Compound & Symmetry & System & Theory & Result \\
\hline
rhombohedral Al4 C1 Cl6 O1 & R3m & - & SevenNet-l3i5+D3(BJ) (machine-learned potential) & formation energy from the elements -0.84 eV/atom \\
Mn6NiAs2 & P-62m & - & SevenNet-l3i5 (machine-learned potential) & C$_{44}$ 56.64 GPa; ν (Hill average) 0.355; isotropic aggregate V$_{P}$ 5.457 km s⁻¹; S-wave velocity of the polycrystalline material 2.589 km s⁻¹; elastic Debye temperature θ$_{D}$ 363.1 K \\
monoclinic C7 Ge5 & Cm & -3.6% (001) biaxial strain, out-of-plane dimension fixed & r2SCAN & ⟨d$_{NN}$⟩ 1.740 angstrom; shortest C nearest-neighbour distance 1.547 angstrom; distance from carbon to the furthest atom in its first coordination sphere 1.943 angstrom \\
Cd2ZnSSe2 & Cmc21 & +2.4% uniaxial strain along [100], other dimensions held & vdW-DF-cx & direction-averaged hole mass m$_{h}$ (harmonic mean) 0.272 m_0 \\